* Be2Hg8Se6TeS3 (No. 5): GGA-PBEsol mixing enthalpy with respect to Imm2 BeHg4Se3Te2 and Imm2 BeHg4Se3S2 6.328 meV atom⁻¹